Computed values

1. free pair of neutral beryllium and titanium atoms, lowest unrestricted SCF solution located: scalar-relativistic r2SCAN ⟨S²⟩ value at R = 0.07 Å 6.01, ⟨S²⟩ value at R = 0.1 Å 2.00, ⟨S²⟩ value at R = 0.125 Å 2.00, ⟨S²⟩ value at R = 0.15 Å 2.00, ⟨S²⟩ value at R = 0.2 Å 2.00, ⟨S²⟩ value at R = 0.25 Å 2.00
2. an isolated pair of neutral Ge and Ru atoms, lowest electronic state found, relative to the separate atoms: scalar-relativistic MP2 (remark: not checked against measurements; far from CCSD(T), as second order isn't enough) potential energy of interaction with the atoms 1.5 Å apart 10.06 eV, potential energy of interaction with the atoms 1.6 Å apart 4.040 eV
3. α-cristobalite SiO2(101) with 4.9 single silanols per nm², Hf atom (in C12H14Hf; bonded to 10 C, and to O of the surface) of the adsorbed product of the step O-Hf(MeCp)2(OMe)* + H → O-Hf(MeCp)2* + MeOH (earlier: Hf(MeCp)2Me(OMe) binds at O-H and loses Me as CH4), coverage 0.61 per nm²: r2SCAN+rVV10 (remark: the product may have lower forms) length of the shortest hafnium–carbon bond 2.44 Å, longest Hf–C bond 2.53 Å, distance from adsorbate Hf to the bonded surface O atom 2.02 Å, z coordinate relative to the highest non-hydrogen atom of the slab without adsorbate 2.0 Å
4. baddeleyite-type HfO2, rhenium-for-hafnium substitution (Re_Hf): DD-RSH-CAM (remark: spin-orbit coupling matters here, and is left out; less sure for a partly filled d or f shell) (0/−) CTL above the VBM 5.39 eV, (0/−) CTL below the CBM 1.39 eV, (−/3−) CTL above the VBM 5.97 eV, (−/3−) CTL below the CBM 0.82 eV
5. Ru(0001), with a quarter layer of O in hcp hollows (2×2), intact adsorbed acetic acid, coverage 0.99 per nm²: r2SCAN on r2SCAN+rVV10 geometries Φ (with adsorbate) 4.34 eV
6. GaInO4Zn (P2/m), phosphorus-for-oxygen substitution (P_O), cation-ordered structure, O site coordinated by 3 In + 1 Zn (mean distance 2.12 Å), total magnetic moment 1 μB for q = +6 and 0 μB for q = +5: r2SCAN (remark: it has rearranged away from the named sites; one charge is never the lowest (negative U); an unsure charge correction; one charge would lose its carrier to a band; such barriers missed their lab check, and real ones can be far lower) classical activation energy for electron capture at charge +6, from the CC diagram 1.07 eV, classical activation energy for hole capture at charge +5, from the CC diagram 0.59 eV
7. clean (100)-oriented TiN surface, reaction [CH3O]* + RuCp2 → C5H5* + [CH3O]Ru(C5H5)* (RuCp2 = bis(cyclopentadienyl)ruthenium) at a full inhibitor layer of trimethoxy(propyl)silane (bound by Si(nPr)(OMe)3 → SiC5H13O2* + CH3O*; 1.7 per nm²), less one molecule per cell,, 1.78 nm² surface unit cell, gas-phase pressure of 10 Pa: transition-state theory on r2SCAN+rVV10 (remark: not checked against measurements; from a constrained structure, not a true saddle; the constraint may raise the top; with estimated vibrations) log10 of the site-normalized net reaction rate in s⁻¹ at 150 °C, with competing channels neglected -33.7, log10 of the site-normalized net reaction rate in s⁻¹ at 250 °C, with competing channels neglected -27.2, log10 of the site-normalized net reaction rate in s⁻¹ at 350 °C, with competing channels neglected -22.8
8. bare W(110), HfCl4 adsorbed on a full inhibitor layer of 1-hexene (bound by BuCHCH2 → C6H11* + ½ H2; 3.4 per nm²), less one molecule per cell,, 1.48 nm² cell, gas at 10 Pa: transition-state theory on r2SCAN+rVV10 (remark: not checked against measurements; it binds more strongly between the inhibitors; rates may be too high at low temperature; with estimated vibrations) lg θ_eq for molecular adsorption at 250 °C, with no reactions considered -7.2
9. Si(111), with one H on each top Si atom, after adsorbing 3.5 HCl per nm², 1.15 nm² cell: r2SCAN+rVV10 (remark: a rebuilt layer, which a real surface needn't reach; from a provisional projection) average H–Si ICOHP of added H bonded to 1 Si -6.06 eV, average covalent bond order ICOBI between H and Si for newly added H bonded to 1 Si 0.94
10. B on S's site in free-standing monolayer 1T-SnS2: HSE06 (remark: the same atoms are lower as another defect; such values missed their lab check) (2+/+) CTL above the VBM 0.41 eV, (2+/+) CTL below the CBM 2.11 eV, CTL (+2/+1) w.r.t. vacuum -7.03 eV, (+/−) CTL above the VBM 1.63 eV, (+/−) CTL below the CBM 0.90 eV, CTL (+1/-1) w.r.t. vacuum -5.82 eV
11. N-for-O substitution in amorphous In-Zn oxide with 1 In to every 3 Zn, O site, first shell in the undefected cell: 2 Zn at 1.92, 2.15 Å + 2 In at 2.17, 2.43 Å: r2SCAN (remark: a learned potential made the glass; not checked against measurements, and a related check on crystals missed; a single hole may be bound too weakly; one site in one model; includes a lasting rearrangement of the glass) (+/0) CTL below the CBM 0.62 eV, (0/−) CTL below the CBM 0.57 eV, (+/0) CTL above the VBM 0.34 eV, (0/−) CTL above the VBM 0.40 eV
12. Mo(110)-(2×1) with 0.5 ML of O in threefold hollow sites, surface Mo atom (bonded to 2 O, H and 10 Mo; 1.1 Å below the adsorbate-free surface's top heavy atom) beside reacted HF (split into F (on Mo) and H (on Mo)), surface coverage 0.89 nm⁻²: PBEsol ΔSCF on r2SCAN+rVV10 geometries (remark: its lab check passed, but had no case like this; other products may be lower) BE(Mo 3d5/2) relative to the Fermi edge with single-line experimental calibration 228.27 eV, Mo 3d5/2 CLS relative to the substrate component 0.37 eV
13. free pair of neutral aluminum and zinc atoms, lowest state identified, atoms colliding head-on, vs. initial relative kinetic energy: scalar-relativistic LDA (remark: not checked against measurements) minimum internuclear distance at a collision energy of 1000 eV 0.4559 Å, minimum internuclear distance at a collision energy of 3000 eV 0.303 Å
14. pristine anatase TiO2(101), ordered monolayer of the carboxylic acid C9H18O2 (R-COOH → RCOO* + H*, R = octyl, H* on a surface anion): r2SCAN+rVV10 on rev-vdW-DF2 geometries (remark: not checked against measurements; a small difference, which magnifies errors; at one density or more, protons moved, so the layer isn't quite the equation's product) energy change per molecule added on taking the packing density from 2.58 to 3.45 per nm² (negative if energy is released) -1.8 eV, energy change per molecule added on taking the packing density from 3.45 to 5.17 per nm² (negative if energy is released) -1.8 eV
15. Co occupying Al sites at the coincidence-lattice interface of CoAl(110) against Si-terminated SiC(111) of the 3C polytype, most stable site, antisite density one per 0.90 nm², cells matched 8:11 at the surfaces, in-plane twist 12.4°, SiC strains 3.1% and -3.3%: r2SCAN (remark: an idealized interface, with no sites tried inside the SiC; the host has moments that may be an artifact; the interface was relaxed in a higher electronic state) closest Co-Si contact of the antisite atom 2.28 Å, nearest-neighbor Co-Co separation around the Co antisite 2.39 Å, closest Co-Al contact of the antisite atom 2.75 Å, AIM charge of the Co antisite -0.32 e, Co antisite Hirshfeld magnetic moment 1.61 Bohr magnetons, atomic volume of the Co antisite from Voronoi tessellation 11.8 Å3
16. carbon-doped oxide (SiCOH) with two CH3 for every three Si (amorphous Si27C18O45H54 model), reaction Si-CH3 + H2O → Si-OH + CH4 of one molecule with one Si-CH3 bond, averaged over 3 representative bonds: r2SCAN on r2SCAN+rVV10 geometries (remark: the same calculation in r2SCAN+rVV10 missed its lab check on reaction energies; the glass is a bond-switching model) energy of reaction (referenced to the free gas and pristine glass, with the byproduct desorbed to the gas phase, negative when favorable) -1.28 eV